Relaxed structures from a DFT study of the reaction O-AlMe2* + MeNH2 → O-AlMe(NHMe)* + CH4 (co-reactant's ligand exchange; following O-H* + AlMe3 → O-AlMe2* + CH4; the grafted Al is bonded to one O and one OH of the surface) on α-cristobalite SiO2(101) with 4.9 single silanols per nm²

They can include metastable forms, forms that only their symmetry keeps from distorting, and reference structures, such as a clean host or a free molecule. Many lattices were held, and may come from another functional. Learned potentials proposed many of the starting structures, and made any amorphous part.

A slab (1 Al, 3 C, 26 H, 1 N, 64 O and 32 Si atoms), relaxed in r2SCAN+rVV10 with the first 40 atoms held:
127
Lattice="12.8567 0 0 -2.0524 12.6918 0 0 0 25" pbc="T T F"
H 7.08 2.814 6
H 3.353 5.987 6
H -0.375 9.16 6
H 8.755 12.333 6
H 1.73 0.184 6.474
H 10.859 3.357 6.474
H 7.132 6.53 6.474
H 3.405 9.703 6.474
O 5.86 1.102 7.332
O 2.133 4.275 7.332
O 11.262 7.448 7.332
O 7.535 10.621 7.332
Si 6.589 2.542 7.355
Si 2.862 5.715 7.355
Si -0.866 8.888 7.355
Si 8.264 12.061 7.355
Si 2.254 0.294 7.843
O 9.266 0.518 7.774
Si 11.383 3.467 7.843
O 5.539 3.691 7.774
Si 7.656 6.64 7.843
O 1.812 6.864 7.774
Si 3.929 9.813 7.843
O 10.942 10.037 7.774
O 0 2.816 7.898
O 9.129 5.989 7.898
O 5.402 9.162 7.898
O 1.675 12.335 7.898
Si 5.232 0.017 8.345
O 2.383 1.84 8.29
Si 1.505 3.19 8.345
O 11.512 5.013 8.29
Si 10.634 6.363 8.345
O 7.785 8.186 8.29
Si 6.907 9.536 8.345
O 4.058 11.358 8.29
O 7.806 2.577 8.414
O 4.078 5.75 8.414
O 0.351 8.923 8.414
O 9.48 12.096 8.414
Si 1.648 8.065 8.848
Si 10.776 11.241 8.84
Si 9.108 1.719 8.854
O 10.408 2.678 8.864
Si 5.377 4.893 8.859
O 6.682 5.847 8.866
O 2.956 9.015 8.87
O -0.772 12.189 8.869
O 5.277 0.633 9.837
O 1.556 3.842 9.818
O 10.658 7.002 9.829
O 6.94 10.15 9.838
O 1.416 7.477 10.337
O 10.522 10.661 10.323
O 8.946 1.136 10.35
O 5.178 4.347 10.37
O 0.13 2.146 11.211
Si 4.661 0.386 11.307
Si 0.904 3.565 11.26
O 9.215 5.348 11.261
Si 10.005 6.757 11.281
O 5.531 8.489 11.304
Si 6.315 9.91 11.304
O 1.819 11.67 11.311
O 3.635 1.596 11.629
O -0.125 4.764 11.604
O 9.009 7.973 11.644
O 5.304 11.118 11.646
Si -1.741 10.86 11.808
Si 9.446 1.358 11.878
Si 5.668 4.527 11.907
Si 1.928 7.68 11.855
O -0.289 10.176 11.909
O 3.391 7.021 12.033
O 10.924 0.748 12.115
O 7.145 3.912 12.104
O 9.551 2.929 12.237
O -1.592 12.417 12.207
Si 12.477 1.1 12.349
O 5.763 6.083 12.346
O 2.066 9.228 12.268
O 5.831 0.414 12.422
O 2.061 3.585 12.388
Si 8.687 4.286 12.377
O 11.184 6.759 12.397
Si 4.909 7.455 12.383
O 7.491 9.926 12.42
Si 1.213 10.612 12.38
Si -0.363 5.879 12.745
O 8.41 0.585 12.838
Si 3.376 2.716 12.766
O 0.887 6.913 12.847
Si 8.836 9.11 12.79
O 10.113 10.109 12.84
Si 5.107 12.25 12.798
O 4.637 3.723 12.863
O -0.133 1.769 13.815
O 5.037 8.21 13.823
O 8.848 4.935 13.858
O 1.219 11.178 13.865
H 0.781 1.736 14.139
H -0.304 8.571 14.102
O 2.991 2.007 14.181
H 9.748 5.014 14.199
O -0.683 5.178 14.179
O 4.93 11.557 14.247
H -0.362 4.278 14.317
O 8.788 8.475 14.28
H 5.024 10.598 14.276
H 3.398 1.155 14.384
H 8.137 7.787 14.452
H 4.364 8.053 14.499
H -1.384 9.66 14.596
N -0.57 9.131 14.914
H 2.4 8.229 15.011
Al 0.976 10.336 15.403
H 11 7.613 15.685
H 3.386 9.53 15.735
C 2.412 9.026 15.769
C -0.997 8.207 15.997
H -0.166 7.548 16.247
H -0.601 12.078 16.463
H 2.343 8.54 16.748
C 0.307 11.551 16.782
H -1.263 8.796 16.875
H 1.046 12.326 17.018
H 0.07 11.059 17.733

A slab (1 Al, 2 C, 22 H, 1 N, 64 O and 32 Si atoms), relaxed in r2SCAN+rVV10 with the first 40 atoms held:
122
Lattice="12.8567 0 0 -2.0524 12.6918 0 0 0 25" pbc="T T F"
H 7.08 2.814 6
H 3.353 5.987 6
H -0.375 9.16 6
H 8.755 12.333 6
H 1.73 0.184 6.474
H 10.859 3.357 6.474
H 7.132 6.53 6.474
H 3.405 9.703 6.474
O 5.86 1.102 7.332
O 2.133 4.275 7.332
O 11.262 7.448 7.332
O 7.535 10.621 7.332
Si 6.589 2.542 7.355
Si 2.862 5.715 7.355
Si -0.866 8.888 7.355
Si 8.264 12.061 7.355
Si 2.254 0.295 7.843
O 9.267 0.518 7.774
Si 11.383 3.467 7.843
O 5.539 3.691 7.774
Si 7.656 6.64 7.843
O 1.812 6.864 7.774
Si 3.929 9.813 7.843
O 10.941 10.037 7.774
O 0 2.816 7.898
O 9.129 5.989 7.898
O 5.402 9.162 7.898
O 1.675 12.335 7.898
Si 5.232 0.017 8.345
O 2.383 1.84 8.29
Si 1.505 3.19 8.345
O 11.512 5.013 8.29
Si 10.634 6.363 8.345
O 7.785 8.186 8.29
Si 6.907 9.536 8.345
O 4.058 11.358 8.29
O 7.806 2.577 8.414
O 4.078 5.75 8.414
O 0.351 8.923 8.414
O 9.481 12.096 8.414
Si 9.108 1.72 8.854
O 10.407 2.677 8.866
Si 5.378 4.894 8.856
O 6.681 5.85 8.864
Si 1.651 8.064 8.851
O 2.954 9.021 8.865
Si 10.782 11.236 8.855
O -0.776 12.196 8.864
O 5.225 0.675 9.818
O 1.516 3.842 9.817
O 10.646 7.004 9.825
O 6.926 10.189 9.821
O 1.457 7.461 10.335
O 10.602 10.647 10.349
O 8.933 1.145 10.362
O 5.194 4.34 10.363
Si 4.506 0.471 11.248
O 0.035 2.21 11.245
O 9.162 5.367 11.249
O 5.45 8.526 11.216
O 1.675 11.748 11.237
Si 0.834 3.623 11.258
Si 9.962 6.778 11.263
Si 6.249 9.931 11.253
O 3.542 1.709 11.59
O -0.185 4.844 11.562
O 8.949 7.997 11.582
O 5.215 11.137 11.589
Si 9.399 1.379 11.899
Si 5.633 4.56 11.909
Si 1.913 7.724 11.868
Si 11.071 10.882 11.887
O 3.384 7.114 12.146
O 10.861 0.789 12.207
O 7.104 3.95 12.183
O 2.046 9.297 12.168
O -0.325 10.274 12.176
O -1.684 12.457 12.215
O 9.47 2.943 12.273
O 5.765 6.13 12.285
O 5.714 0.48 12.351
Si 12.427 1.153 12.394
O 1.98 3.665 12.39
Si 8.653 4.331 12.395
O 11.112 6.802 12.401
Si 4.926 7.504 12.372
O 7.393 9.971 12.394
Si 1.23 10.681 12.399
Si 4.981 12.318 12.648
Si -0.408 5.947 12.73
Si 8.728 9.113 12.738
O 8.322 0.569 12.827
Si 3.291 2.791 12.795
O 0.852 6.958 12.823
O 9.99 10.116 12.828
O 4.574 3.793 12.851
O 5.16 8.248 13.812
O 1.601 11.299 13.813
O -0.131 1.806 13.853
O 8.909 5.01 13.856
H 0.801 1.788 14.136
O -0.75 5.208 14.142
O 4.556 11.571 14.104
O 2.951 2.086 14.186
H 9.826 4.976 14.169
H 6.056 8.166 14.172
O 8.373 8.387 14.154
H -0.31 4.37 14.327
H 8.767 7.524 14.324
H 4.947 10.693 14.26
H 6.222 1.808 14.472
H 3.666 1.488 14.706
Al 2.804 11.654 15.006
N 4.724 0.745 15.515
C 5.88 1.662 15.499
H 5.598 2.651 15.874
H 3.264 9.3 15.906
H 6.732 1.304 16.091
H 4.311 0.79 16.445
C 3.07 10.28 16.357
H 2.177 10.154 16.981
H 3.9 10.491 17.041

A slab (1 Al, 2 C, 22 H, 1 N, 64 O and 32 Si atoms), relaxed in r2SCAN+rVV10 with the first 40 atoms held:
122
Lattice="12.8567 0 0 -2.0524 12.6918 0 0 0 25" pbc="T T F"
H 7.08 2.814 6
H 3.353 5.987 6
H -0.375 9.16 6
H 8.755 12.333 6
H 1.73 0.184 6.474
H 10.859 3.357 6.474
H 7.132 6.53 6.474
H 3.405 9.703 6.474
O 5.86 1.102 7.332
O 2.133 4.275 7.332
O 11.262 7.448 7.332
O 7.535 10.621 7.332
Si 6.589 2.542 7.355
Si 2.862 5.715 7.355
Si -0.866 8.888 7.355
Si 8.264 12.061 7.355
Si 2.254 0.295 7.843
O 9.267 0.518 7.774
Si 11.383 3.467 7.843
O 5.539 3.691 7.774
Si 7.656 6.64 7.843
O 1.812 6.864 7.774
Si 3.929 9.813 7.843
O 10.941 10.037 7.774
O 0 2.816 7.898
O 9.129 5.989 7.898
O 5.402 9.162 7.898
O 1.675 12.335 7.898
Si 5.232 0.017 8.345
O 2.383 1.84 8.29
Si 1.505 3.19 8.345
O 11.512 5.013 8.29
Si 10.634 6.363 8.345
O 7.785 8.186 8.29
Si 6.907 9.536 8.345
O 4.058 11.358 8.29
O 7.806 2.577 8.414
O 4.078 5.75 8.414
O 0.351 8.923 8.414
O 9.481 12.096 8.414
Si 5.379 4.891 8.849
Si 1.65 8.065 8.849
Si 9.105 1.719 8.857
O 10.408 2.676 8.865
O 6.679 5.85 8.867
O 2.955 9.017 8.868
Si 10.784 11.239 8.858
O -0.774 12.198 8.865
O 5.223 0.687 9.808
O 1.533 3.841 9.818
O 10.661 7.008 9.823
O 6.906 10.172 9.829
O 5.188 4.302 10.342
O 1.439 7.472 10.339
O 8.918 1.153 10.361
O 10.624 10.669 10.365
O 0.069 2.171 11.22
Si 0.845 3.592 11.249
O 9.177 5.36 11.227
Si 4.577 0.447 11.263
Si 9.975 6.77 11.258
O 5.443 8.569 11.306
Si 6.245 9.984 11.288
O 1.768 11.705 11.259
O 3.537 1.639 11.616
O -0.184 4.797 11.567
O 8.968 7.987 11.587
O 5.254 11.207 11.618
Si 9.385 1.372 11.9
Si 5.657 4.531 11.874
Si 1.911 7.687 11.87
Si -1.76 10.886 11.905
O 10.862 0.771 12.15
O 7.126 3.928 12.147
O 3.38 7.057 12.118
O 5.778 6.107 12.212
O 2.053 9.244 12.248
O -0.284 10.301 12.185
O 5.769 0.538 12.345
O 9.512 2.946 12.258
O -1.676 12.455 12.282
Si 12.409 1.145 12.374
O 1.993 3.631 12.389
Si 8.672 4.317 12.37
O 11.129 6.776 12.397
Si 4.919 7.461 12.363
O 7.431 9.982 12.391
Si 1.28 10.667 12.42
Si 3.319 2.776 12.749
Si -0.407 5.903 12.73
Si 8.748 9.11 12.738
O 4.597 3.768 12.83
O 0.863 6.905 12.832
O 10.033 10.089 12.837
Si 4.997 12.319 12.788
O 8.345 0.605 12.866
O -0.207 1.865 13.823
O 8.902 5.016 13.83
O 1.66 11.276 13.845
O 5.078 8.05 13.885
O -0.734 5.152 14.141
H 5.984 8.272 14.148
H 0.704 1.822 14.151
O 2.944 2.122 14.193
H -0.426 4.24 14.229
H 9.811 4.972 14.161
O 8.401 8.375 14.153
O 4.609 11.628 14.169
H 8.699 7.462 14.254
H 3.498 1.428 14.568
H 3.689 9.073 14.806
Al 3.034 11.455 14.911
N 3.255 9.605 15.572
H 2.357 9.163 15.755
H 4.952 1.058 16.069
C 4.739 0.022 16.365
H 5.1 9.928 16.516
H 1.659 12.689 16.743
C 4.143 9.462 16.752
H 4.306 8.412 17.002
H 3.346 12.539 17.224
H 3.703 9.979 17.604

A slab (1 Al, 2 C, 22 H, 1 N, 64 O and 32 Si atoms), relaxed in r2SCAN+rVV10 with the first 40 atoms held:
122
Lattice="12.8567 0 0 -2.0524 12.6918 0 0 0 25" pbc="T T F"
H 7.08 2.814 6
H 3.353 5.987 6
H -0.375 9.16 6
H 8.755 12.333 6
H 1.73 0.184 6.474
H 10.859 3.357 6.474
H 7.132 6.53 6.474
H 3.405 9.703 6.474
O 5.86 1.102 7.332
O 2.133 4.275 7.332
O 11.262 7.448 7.332
O 7.535 10.621 7.332
Si 6.589 2.542 7.355
Si 2.862 5.715 7.355
Si -0.866 8.888 7.355
Si 8.264 12.061 7.355
Si 2.254 0.295 7.843
O 9.267 0.518 7.774
Si 11.383 3.467 7.843
O 5.539 3.691 7.774
Si 7.656 6.64 7.843
O 1.812 6.864 7.774
Si 3.929 9.813 7.843
O 10.941 10.037 7.774
O 0 2.816 7.898
O 9.129 5.989 7.898
O 5.402 9.162 7.898
O 1.675 12.335 7.898
Si 5.232 0.017 8.345
O 2.383 1.84 8.29
Si 1.505 3.19 8.345
O 11.512 5.013 8.29
Si 10.634 6.363 8.345
O 7.785 8.186 8.29
Si 6.907 9.536 8.345
O 4.058 11.358 8.29
O 7.806 2.577 8.414
O 4.078 5.75 8.414
O 0.351 8.923 8.414
O 9.481 12.096 8.414
Si 1.645 8.063 8.846
Si 9.107 1.72 8.855
O 10.408 2.676 8.866
Si 5.377 4.895 8.858
O 6.682 5.849 8.865
O 2.955 9.013 8.868
Si 10.784 11.237 8.854
O -0.775 12.198 8.863
O 5.237 0.672 9.819
O 1.534 3.839 9.818
O 10.648 7.005 9.824
O 6.943 10.153 9.837
O 1.394 7.457 10.32
O 10.614 10.652 10.348
O 8.932 1.152 10.366
O 5.185 4.365 10.374
O 0.058 2.181 11.219
O 9.186 5.347 11.241
O 1.739 11.69 11.223
Si 4.537 0.43 11.252
Si 0.855 3.593 11.256
Si 9.979 6.764 11.267
O 5.477 8.504 11.273
Si 6.301 9.897 11.288
O 3.55 1.645 11.612
O -0.17 4.803 11.571
O 8.965 7.973 11.61
O 5.27 11.112 11.605
Si 1.896 7.674 11.839
Si 9.412 1.376 11.9
Si 5.629 4.549 11.923
Si -1.757 10.88 11.881
O 3.365 7.017 12.008
O -0.294 10.263 12.148
O 10.878 0.781 12.184
O 7.11 3.95 12.161
O 2.064 9.236 12.183
O -1.65 12.453 12.223
O 5.748 0.449 12.349
O 9.476 2.936 12.294
Si 12.443 1.141 12.378
O 1.999 3.615 12.393
Si 8.657 4.327 12.39
O 5.728 6.106 12.376
O 11.139 6.772 12.394
Si 4.869 7.472 12.361
O 7.436 9.922 12.433
Si 1.266 10.637 12.387
Si -0.398 5.904 12.738
Si 5.019 12.295 12.655
O 8.349 0.559 12.837
Si 3.306 2.74 12.803
O 0.871 6.908 12.831
Si 8.793 9.086 12.784
O 10.024 10.13 12.824
O 4.591 3.74 12.853
O -0.134 1.819 13.832
O 8.873 5.025 13.848
O 4.971 8.298 13.774
O 1.635 11.262 13.799
H 0.79 1.779 14.139
O -0.738 5.161 14.147
O 4.596 11.538 14.107
O 2.972 2.052 14.206
H 9.785 5.041 14.174
O 8.648 8.382 14.231
H 4.995 10.66 14.24
H -0.369 4.279 14.283
H 8.546 7.424 14.25
H 6.243 1.761 14.485
H 4.721 7.848 14.586
H 3.676 1.447 14.709
Al 2.843 11.597 14.99
N 4.76 0.676 15.528
C 5.908 1.602 15.514
H 5.618 2.586 15.897
H 2.871 9.194 15.864
H 6.767 1.249 16.098
C 3.098 10.173 16.304
H 4.342 0.718 16.455
H 4.115 10.126 16.713
H 2.43 10.277 17.166

A slab (1 Al, 2 C, 22 H, 1 N, 64 O and 32 Si atoms), relaxed in r2SCAN+rVV10 with the first 40 atoms held:
122
Lattice="12.8567 0 0 -2.0524 12.6918 0 0 0 25" pbc="T T F"
H 7.08 2.814 6
H 3.353 5.987 6
H -0.375 9.16 6
H 8.755 12.333 6
H 1.73 0.184 6.474
H 10.859 3.357 6.474
H 7.132 6.53 6.474
H 3.405 9.703 6.474
O 5.86 1.102 7.332
O 2.133 4.275 7.332
O 11.262 7.448 7.332
O 7.535 10.621 7.332
Si 6.589 2.542 7.355
Si 2.862 5.715 7.355
Si -0.866 8.888 7.355
Si 8.264 12.061 7.355
Si 2.254 0.294 7.843
O 9.266 0.518 7.774
Si 11.383 3.467 7.843
O 5.539 3.691 7.774
Si 7.656 6.64 7.843
O 1.812 6.864 7.774
Si 3.929 9.813 7.843
O 10.942 10.037 7.774
O 0 2.816 7.898
O 9.129 5.989 7.898
O 5.402 9.162 7.898
O 1.675 12.335 7.898
Si 5.232 0.017 8.345
O 2.383 1.84 8.29
Si 1.505 3.19 8.345
O 11.512 5.013 8.29
Si 10.634 6.363 8.345
O 7.785 8.186 8.29
Si 6.907 9.536 8.345
O 4.058 11.358 8.29
O 7.806 2.577 8.414
O 4.078 5.75 8.414
O 0.351 8.923 8.414
O 9.48 12.096 8.414
Si 1.645 8.063 8.847
Si 9.108 1.72 8.856
O 10.408 2.676 8.867
Si 5.377 4.895 8.858
O 6.681 5.849 8.866
O 2.955 9.014 8.868
Si 10.784 11.237 8.855
O -0.775 12.198 8.864
O 5.238 0.672 9.82
O 1.534 3.841 9.816
O 10.649 7.005 9.824
O 6.941 10.155 9.838
O 1.396 7.457 10.319
O 10.616 10.651 10.349
O 8.933 1.153 10.367
O 5.185 4.358 10.371
O 0.057 2.186 11.219
O 9.182 5.352 11.241
O 1.737 11.694 11.227
Si 4.536 0.433 11.253
Si 0.855 3.598 11.254
Si 9.979 6.766 11.268
O 5.471 8.51 11.273
Si 6.299 9.9 11.289
O 3.55 1.649 11.612
O -0.171 4.807 11.568
O 8.967 7.977 11.61
O 5.271 11.117 11.612
Si 1.898 7.675 11.839
Si 9.413 1.379 11.901
Si 5.63 4.545 11.92
Si -1.756 10.882 11.882
O 3.367 7.016 12.009
O 10.879 0.784 12.188
O 7.11 3.945 12.16
O 2.065 9.238 12.182
O -0.293 10.266 12.154
O -1.65 12.457 12.22
O 9.479 2.94 12.291
O 5.746 0.452 12.352
Si 12.445 1.144 12.378
O 1.999 3.622 12.389
Si 8.656 4.327 12.388
O 5.733 6.104 12.363
O 11.137 6.772 12.396
Si 4.872 7.469 12.358
O 7.436 9.924 12.433
Si 1.267 10.638 12.39
Si -0.397 5.907 12.738
Si 5.019 12.302 12.659
O 8.348 0.567 12.839
Si 3.304 2.745 12.803
O 0.871 6.911 12.831
Si 8.793 9.089 12.784
O 10.024 10.133 12.825
O 4.591 3.742 12.854
O -0.129 1.82 13.833
O 8.87 5.025 13.848
O 4.984 8.279 13.778
O 1.64 11.259 13.803
H 0.796 1.784 14.134
O -0.733 5.162 14.147
O 4.595 11.555 14.117
O 2.965 2.057 14.204
H 9.782 5.034 14.176
O 8.647 8.384 14.231
H -0.361 4.282 14.282
H 8.568 7.423 14.251
H 5.009 10.688 14.272
H 6.214 1.802 14.474
H 4.812 7.797 14.591
H 3.673 1.454 14.715
Al 2.839 11.616 14.996
N 4.749 0.699 15.522
C 5.896 1.626 15.505
H 5.613 2.602 15.912
H 3.027 9.231 15.906
H 6.765 1.262 16.068
C 3.088 10.233 16.348
H 4.339 0.735 16.454
H 4.042 10.304 16.883
H 2.303 10.271 17.112

A slab (1 Al, 2 C, 22 H, 1 N, 64 O and 32 Si atoms), relaxed in r2SCAN+rVV10 with the first 40 atoms held:
122
Lattice="12.8567 0 0 -2.0524 12.6918 0 0 0 25" pbc="T T F"
H 7.08 2.814 6
H 3.353 5.987 6
H -0.375 9.16 6
H 8.755 12.333 6
H 1.73 0.184 6.474
H 10.859 3.357 6.474
H 7.132 6.53 6.474
H 3.405 9.703 6.474
O 5.86 1.102 7.332
O 2.133 4.275 7.332
O 11.262 7.448 7.332
O 7.535 10.621 7.332
Si 6.589 2.542 7.355
Si 2.862 5.715 7.355
Si -0.866 8.888 7.355
Si 8.264 12.061 7.355
Si 2.254 0.295 7.843
O 9.267 0.518 7.774
Si 11.383 3.467 7.843
O 5.539 3.691 7.774
Si 7.656 6.64 7.843
O 1.812 6.864 7.774
Si 3.929 9.813 7.843
O 10.941 10.037 7.774
O 0 2.816 7.898
O 9.129 5.989 7.898
O 5.402 9.162 7.898
O 1.675 12.335 7.898
Si 5.232 0.017 8.345
O 2.383 1.84 8.29
Si 1.505 3.19 8.345
O 11.512 5.013 8.29
Si 10.634 6.363 8.345
O 7.785 8.186 8.29
Si 6.907 9.536 8.345
O 4.058 11.358 8.29
O 7.806 2.577 8.414
O 4.078 5.75 8.414
O 0.351 8.923 8.414
O 9.481 12.096 8.414
Si 10.775 11.238 8.847
Si 9.107 1.721 8.851
O 10.409 2.677 8.864
Si 5.376 4.89 8.86
O 6.681 5.845 8.866
Si 1.651 8.069 8.86
O 2.959 9.015 8.865
O -0.776 12.19 8.869
O 5.304 0.637 9.828
O 1.532 3.817 9.835
O 10.661 7.003 9.822
O 6.915 10.163 9.831
O 10.515 10.664 10.334
O 8.938 1.152 10.352
O 5.17 4.32 10.359
O 1.438 7.549 10.376
Si 4.589 0.362 11.244
O 0.041 2.145 11.213
O 9.158 5.339 11.202
Si 9.963 6.745 11.247
O 1.74 11.644 11.169
Si 0.862 3.55 11.271
O 5.486 8.487 11.271
Si 6.251 9.918 11.278
O 3.576 1.591 11.515
O -0.139 4.766 11.633
O 8.952 7.958 11.578
O 5.231 11.124 11.612
Si 9.367 1.38 11.896
Si 5.607 4.499 11.912
Si 1.892 7.761 11.922
Si 11.029 10.835 11.855
O -0.356 10.218 12.012
O 3.36 7.133 12.146
O 10.832 0.763 12.201
O 7.099 3.924 12.151
O 9.491 2.949 12.267
O 5.694 6.061 12.32
O -1.718 12.4 12.274
O 5.701 0.347 12.425
Si 12.391 1.109 12.353
O 1.986 3.479 12.433
Si 8.643 4.319 12.361
O 11.113 6.739 12.384
Si 4.91 7.47 12.406
O 1.993 9.307 12.376
O 7.424 9.946 12.394
Si 1.155 10.701 12.369
Si -0.404 5.912 12.748
Si 8.728 9.061 12.744
O 8.289 0.62 12.817
Si 3.337 2.612 12.757
O 4.573 3.665 12.839
O 0.842 6.933 12.843
O 10.008 10.053 12.843
Si 5.023 12.244 12.774
O 1.246 11.504 13.739
O -0.139 1.773 13.825
O 8.881 5.045 13.808
H 0.786 2.066 13.896
O 5.093 8.164 13.868
O 3.048 1.764 14.082
H 9.79 5.007 14.14
O -0.763 5.217 14.183
H 8.644 7.375 14.215
H 6 8.256 14.192
O 8.411 8.311 14.154
O 4.959 11.56 14.237
H 4.55 10.691 14.306
H -0.352 4.369 14.377
H 0.744 0.123 14.844
Al 3.273 0.18 14.818
N -0.616 12.559 15.551
H -0.723 11.556 15.692
H 5.525 0.216 16
C 4.485 0.152 16.334
H 1.253 1.658 16.637
C 1.115 0.59 16.805
H 2.358 11.924 16.927
H 4.318 0.994 17.015
H 0.088 0.404 17.121
H 1.807 0.273 17.585
